TiHfO4 (space group Pmmm, no. 47) (under uniaxial strain of -2.4% in the [100] direction) was studied in DFT-r2SCAN, where its longest distance from Ti to its first shell of neighbours equals 2.058 Å and its mean transverse strain equals 0.779 %. TiZrHf2O8 (space group C222, no. 21) ((001)-plane biaxial strain: +1%) was studied in DFT-PBEsol, where its longest distance from Ti to its first shell of neighbours equals 2.041 Å and its strain normal to the (001) plane equals -1.224 %.